With HSE06, we obtain for Ti6CoCu (I4/mmm) a bulk modulus of 141 GPa.